First-principles data

Ag5Pb2O6 (silver lead oxide) in P-31m, #162 | DFT-r2SCAN | r2SCAN resistivity of a square wire of width 8 nm at 300 K 92.4 μΩ cm
ScZrZnGa3Al10 in P4mm | DFT-r2SCAN | r2SCAN resistivity of a square wire of width 8 nm at 300 K 19.2 μΩ cm